DFT results

| compound | symmetry | system | theory | remark | result |
|---|---|---|---|---|---|
| ZrAgAl | I4mm | (110) surface, 10.7 Å film | r2SCAN | - | density of states within about 0.2 eV of the Fermi energy 0.599 states/eV per atom |
| In11CdSc2Y2 | Cm | two solute atoms near each other | HSE06 | doubtful: it includes the strain energy of another functional's geometry | pair binding energy (negative = bound) -0.108 eV |